DFT results

- rutile cell of 16 TiO$_{2}$ formula units in which 3 Sb and 1 Li occupy Ti sites, most stable of the configurations tested, unstressed, C2 space group: r2SCAN+rVV10 (remark: not checked against measurements; the rutile cell can't hold a distortion that may lower it) effective coordination number of Sb 6, largest displacement of Sb from its ideal site 0.05 Å, mean bond length of Li 2.059 Å, shortest bond of Li 2.058 Å, effective coordination number of Li 6, largest displacement of Li from its ideal site 0.02 Å